At the HISS level, Cl on O's site in amorphous In-Ga-Zn oxide (In:Ga:Zn = 10:1:1) (mean over sites) (remark: a learned potential made the glass; not checked against measurements; the sites that gave a value needn't be typical) shows a V_O filling energy per ½Cl2 (charge 0 vacant, +1 occupied, εF at the CBM, negative if energy is released) of -2.02 eV.